Computed values

We ran PW6B95-D3(BJ)//ωB97X-D3(BJ) on the precursor complex in the gas-phase ligand metathesis of AlCl3 with Si2H6 giving AlHCl2 and SiH3SiH2Cl (singlet state) (remark: not checked against measurements) and found that its H_rel (298 K, separated reactants as zero) is -37.1 kJ/mol.

We ran r2SCAN on an O atom (neighbours Ga at 1.87 Å (which has 4 O), Zn at 2.00 Å (2 O), Zn at 2.09 Å (4 O), In at 2.23 Å (6 O); 2.92 Å from the defect) at an O vacancy (charge +1; the missing O was bonded to 1 Ga and 2 Zn; nearest metals Zn at 1.8 Å, Zn at 2.6 Å, Ga at 3.5 Å, Zn at 3.6 Å and Zn at 3.6 Å) in amorphous InGaZnO4 (remark: a learned potential made the glass; it may ionize in a larger cell; this form is never the stable one in HSE06) and found that its site-projected s spin magnetisation (PAW sphere) is 0.008 electrons and its p component of the local spin magnetization in the PAW sphere is 0.041 electrons.

When Cr on Si's site in 4H-SiC (P63mc) (4H polytype, hexagonal (h) Si site, neutral, 2 unpaired electrons, averaged over directions) is calculated with PBEsol (partly with r2SCAN force constants) + T-matrix and Boltzmann transport (remark: the same calculation in r2SCAN missed its lab check; leaves out scattering by the defect's spin or reorientation; from a small supercell, whose images affect the defect strongly), the defect concentration n_d that lowers κ_L by 10% at room temperature is 7.3e+18 per cm³ and the defect concentration n_d that lowers κ_L by 50% at room temperature is 1.4e+20 per cm³.

When dissociative electron ionisation of an isolated SiH2BrI molecule giving neutral SiH2Br, I⁺ and 2 outgoing electrons is calculated with r2SCAN-D4//ωB97X-D3(BJ) (remark: not checked against measurements), the 0 K thermochemical threshold energy is 13.41 eV.

We ran LAK on r2SCAN geometries on an H atom (neighbours In at 2.45 Å (which has 4 O); nearest O at 2.40 and 2.61 Å; H at 0.766 Å) at an O vacancy holding two H (charge +1; as H2; the missing O was bonded to 2 In, 1 Ga and 1 Zn; nearest metals Ga at 2.0 Å, Zn at 2.6 Å, In at 2.8 Å, In at 3.1 Å and In at 3.6 Å) in amorphous indium gallium zinc oxide with an atomic ratio of In:Ga:Zn = 3:2:1 (remark: not checked against measurements; a learned potential made the glass; it may ionize in a larger cell; this form is never the stable one in HSE06) and found that its isotropic hyperfine constant A_iso of ¹H is 141 MHz, its A_min(¹H) (hyperfine principal value of smallest magnitude) is 140 MHz, its ¹H hyperfine interaction along the principal axis of second-strongest coupling is 141 MHz and its largest-magnitude principal value of the ¹H hyperfine tensor is 144 MHz.

We ran ωB97M-V//ωB97X-D3(BJ) on gaseous Mo(O2CH)2 (name: bis(formato)molybdenum) (remark: not checked against measurements; a ground state's spin is unsure) and found that its AEA (anion rearranges) is 0.59 eV and its VDE (rearranged anion) is 2.57 eV.

When gaseous CHI (name: iodomethylene) is calculated with B2GP-PLYP-D3(BJ)//ωB97X-D3(BJ) (remark: not checked against measurements; a ground state's spin is unsure), the vertical electron affinity is 1.46 eV and the adiabatic EA is 1.72 eV.

When MoO2Br2 on Mo(110) with 8.0 preadsorbed O atoms per nm² (periodic surface cell of 1.12 square nanometres) is calculated with r2SCAN+rVV10//rev-vdW-DF2 (remark: the same calculation in rev-vdW-DF2 missed its lab check on clean surfaces; the layer rearranges into a higher form than its reference, and a lower one may exist; it may split as it lands), the adsorption energy E_ads (negative = bound) is -4.36 eV and the E_ads − E_ads(clean surface), positive if weaker is 1.68 eV.

When Al(100) + 9.4 O/nm² (adsorbed on the bare surface) (in-plane supercell area: 1.27 nm2) is calculated with rev-vdW-DF2//r2SCAN+rVV10 (remark: a rebuilt layer, which a real surface needn't reach; r2SCAN+rVV10 missed its lab check on level shifts), the WF is 3.99 eV and the Φ(modified) − Φ(unmodified) is -0.45 eV.

When the etch step (*Si)SiCl3 + Cl(g) → *Si• + SiCl4(g) (Cl• breaking the last Si-Si back bond; once the site has reacted with 2 HCl) on mono-H-terminated Si(100)-(2×1) (one H bonded to each dimer atom) (in-plane supercell area: 1.18 nm2) is calculated with r2SCAN+rVV10 (remark: not checked against measurements; its electronic state is in doubt; without the halogen atom's spin-orbit coupling), the E(adsorbed products) − E(separated reactants) is -2.64 eV.

We ran scalar-relativistic r2SCAN on an isolated neutral Rb–Rb atom pair (lowest-lying state found, unrestricted orbitals) and found that its ⟨S²⟩ value at R = 3.5 Å is 0.00.

We ran DD-r2SCAN on Y_Si in alpha-quartz silicon(IV) oxide (lowest-energy configuration for each charge state) (remark: the supercell may bias an open shell's anisotropy; not checked against measurements) and found that its lowest eigenvalue of the elastic dipole tensor in charge state 0 (positive for lattice expansion) is -2.3 eV, its middle principal value of the elastic dipole tensor P_ij at q = 0 (positive = expands the crystal) is 3.1 eV and its largest principal value of the elastic dipole tensor in charge state 0 (positive for lattice expansion) is 13.1 eV.